Calculated properties

baddeleyite (zirconium dioxide), Cl-Ge pair (Cl_O–Ge_Zr), charge 0, spin 1/2, on the O site with 3 Zr at a mean 2.09 Å, about C1 symmetry, nucleus: Zr with 6 O at 2.05 to 2.24 Å and 1 Cl at 2.44 Å, 4.57 Å from the atom with the most spin; HSE06 (remark: this charge is never the stable one; the isotropic part is numerically unsure by about 3 MHz; the isotropic part lacks core polarization); isotropic ⁹¹Zr hyperfine coupling a -9.94 MHz
amorphous InGaZnO_x (In/Ga/Zn molar ratio 10/1/1), O atom (bonded to 4 In; 2.63 Å from the defect) at interstitial H (charge -1; as a hydroxyl; nearest metals Zn at 2.5 Å, In at 2.6 Å, In at 2.8 Å, In at 2.9 Å and In at 3.3 Å); LAK on r²SCAN geometries (remark: such values missed their lab check; a learned potential made the glass; it may ionize in a larger cell; metals trap two of the electrons, and in HSE06 such forms are almost never as stable as charge +1); quadrupole coupling C_Q of ¹⁷O 2.67 MHz
orthorhombic hafnia in Pca2_1, Sr replacing Hf (Sr_Hf), N↑ − N↓ equivalent to 1 μB at q = -1 and 0 μB at q = -2; HISS (remark: one charge is never the lowest (negative U); this method missed its lab check); transition level above valence band (-1/-2) 1.56 eV; transition level below conduction band (-1/-2) 5.41 eV
HZO in Pc, Mg-N pair (Mg_Hf–N_O), polar orthorhombic phase, Hf and Zr in alternate (001) planes, charge +2, spin 1/2, on the O site with 2 Hf and 1 Zr at a mean 2.11 Å, about C1 symmetry, nucleus: Zr with 7 O at 2.09 to 2.29 Å, 3.02 Å from the atom with the most spin; r²SCAN on HSE06 geometries (remark: the isotropic part lacks core polarization; in a test radical the isotropic part was over 25% off the all-electron value); axial ⁹¹Zr hyperfine coupling b (A∥ = a + 2b) -3.44 MHz
transition structure for formation of In(CH3)2Cl and Sn(CH3)Cl3 via gas-phase ligand exchange of In(CH3)3 with SnCl4, S = 0 pathway; ωB97X-D3(BJ); In-C distance (breaking bond) 2.22 Å; In-C Mayer bond order (breaking bond) 0.77; Sn-Cl distance (breaking bond) 2.34 Å; Sn-Cl Mayer bond order (breaking bond) 0.84; In-Cl distance (forming bond) 2.74 Å; In-Cl Mayer bond order (forming bond) 0.24
SiH2I2 adsorbed on monolayer WSe2 (freestanding), associative (non-dissociative) adsorption at 0.66 nm⁻²; rev-vdW-DF2//r²SCAN+rVV10 (remark: not checked against measurements); adsorption energy (negative if bound) -0.41 eV
SiHCl2 adsorbed on Ni/Si-terminated NiSi(111) precovered with 1.9 ethylcyclopentadienyl groups per square nanometre, in-plane cell area 1.54 nm²; RPBE//rev-vdW-DF2 (remark: the same calculation in rev-vdW-DF2 missed its lab check on clean surfaces); formation energy (against HCl(g), SiH4(g) and H2(g)) -1.86 eV
tetragonal Ru2Al3 in I4/mmm, freestanding 0.65-nm-thick (110)-oriented thin film, 3-atomic-layer-thick film; r2SCAN; density of states at the Fermi level 0.536 states/(eV atom)
hydroxyl-terminated hexagonal La2O3(0001) with a surface OH density of 10.0 nm⁻², Zn atom (in C2H5Zn; bonded to C, and to 3 O of the surface) of the adsorbed product of the step O-H* + ZnEt2 → O-ZnEt* + C2H6, adsorbate coverage of 0.83 per nm²; PBEsol ΔSCF on r²SCAN+rVV10 geometries (remark: not checked against measurements; one of several forms of this termination; the surface is metastable, as it has a lower form; the product may have lower forms; a little less sure, as it converged slowly); core-level Zn 2p3/2 binding-energy shift (relative to Zn bonded to 2 C in gaseous ZnEt2) -3.54 eV
beryllium-doped AlP (F-43m) with a dopant concentration of 7.6×10²⁰ atoms/cm³ (3.12% of the aluminum replaced), neutral dopants in a periodic supercell, undoped r2SCAN lattice parameters, without SOC; r2SCAN (remark: the same calculation in HSE06 missed its lab check); calculated change in the band gap (undoped host with as many holes in jellium) 0.027 eV; optical effective mass (undoped host with as many holes in jellium) 0.645 m_e; unscreened plasma energy (undoped host with as many holes in jellium) 1.27 eV
4H-SiC in P63mc, Ti on Si's site next to interstitial H, 4H polytype, charge -1, on the Si site with 4 C at 1.88 to 1.89 Å, atom: Ti with 1 H at 1.74 Å and 4 C at 2.02 to 2.09 Å, part of the defect; PBEsol ΔSCF on r²SCAN geometries (remark: such values missed their lab check, which had only other elements); core-level Ti 2p binding-energy shift (relative to Ti on Si's site at charge 0) -0.49 eV
cubic indium phosphide in F-43m, In primary knock-on atom (PKA), E_PKA = 17.2 eV, one run, T = 0 K, 144 atoms, CN = 4 (P), initial velocity along [-1 -0.72 0.65], 11° off the PKA→bonded neighbor vector, impact parameter b = 0.5 Å to P 2.5 Å ahead; r²SCAN molecular dynamics; distance of the struck atom from its site (at 73.48 fs) 2.29 Å; distance of the struck atom from its site (at 110.25 fs) 2.87 Å; distance of the struck atom from its site (at 166.73 fs) 3.41 Å; distance of the struck atom from its site (at 251.06 fs) 3.79 Å; distance of the struck atom from its site (at 370.88 fs) 3.50 Å; distance of the struck atom from its site (at 557.96 fs) 1.48 Å
gas-phase abstraction Cu(hfac)(cod) + OH → Cu(cyclo[CH2CH2CHCHCH2CHCHCH])(hfac) + H2O, cod: 1,5-cyclooctadiene, hfac: hexafluoroacetylacetonate; ωB97X-D3(BJ); C-H distance (reacting bond in the first reactant) 1.10 Å; C-H Mayer bond order (reacting bond in the first reactant) 0.95; Hirshfeld charge on the Cu in the first reactant 0.42 e; Hirshfeld charge on the C at the reaction site in the first reactant -0.07 e
the reaction SiH4* → SiH3* + H* on Rh(111) precovered with 1.3 hfac per nm², 1.57 nm² cell, hfac: hexafluoroacetylacetonate; rev-vdW-DF2 (remark: not checked against measurements; an adsorbed state may be short-lived; only a state on top of the layer, and a chemisorbed one may have been missed; it may split as it lands); reaction energy (each species adsorbed separately) -2.75 eV
fully strained Si0.5Ge0.5 on Si(001), Si atom (bonded to 2 Si at 2.36 to 2.50 Å and 1 Ge at 2.40 Å; 2.0 Å from the defect's centre; 3.5 Å into the Si0.5Ge0.5 from the interface) at a Si vacancy (charge 0; 4.9 Å into the Si0.5Ge0.5 from the interface) in a stack; PBEsol ΔSCF on HSE06 geometries (remark: atoms' shifts narrowly missed their lab check; one small model of the interface; the frozen core made Si's shifts 12% too large in test molecules); core-level Si 2p binding-energy shift (relative to the same atom without the defect) 0.06 eV; initial-state part of the Si 2p shift (relative to the same atom without the defect) 0.46 eV; final-state (screening) part of the Si 2p shift (relative to the same atom without the defect) -0.40 eV
SiO2 on Si0.75Ge0.25(110) strained to Si, interstitial H (charge -1; 0.1 Å into the Si0.75Ge0.25 from the interface; nearest its centre are H at 0.0 Å, Si at 1.5 Å and O at 2.3 Å) in a stack; PBEsol on HSE06 geometries (remark: atoms' shifts narrowly missed their lab check; one small model of the interface); initial-state Si 2p binding-energy shift caused by the defect (one atom 1.5 Å from the defect's centre) -0.82 eV; initial-state O 1s binding-energy shift caused by the defect (one atom 2.3 Å from the defect's centre) -1.10 eV; initial-state O 1s binding-energy shift caused by the defect (one atom 2.5 Å from the defect's centre) -0.29 eV; initial-state Si 2p binding-energy shift caused by the defect (one atom 2.6 Å from the defect's centre) -0.84 eV; initial-state Si 2p binding-energy shift caused by the defect (one atom 3.0 Å from the defect's centre) -0.37 eV; initial-state Si 2p binding-energy shift caused by the defect (one atom 3.1 Å from the defect's centre) -0.23 eV